First-principles data

Crystal & Symmetry & Case & Method & Remark & Effective mass of electrons [m₀] \\
\hline
Pb₆SSeTe₄ & Cm & - & PBEsol & doubtful & 0.14 \\
MgPbZn2Te4 & Amm2 & on the lattice of MgCdZn2Te4 & LAK & doubtful & 0.21 \\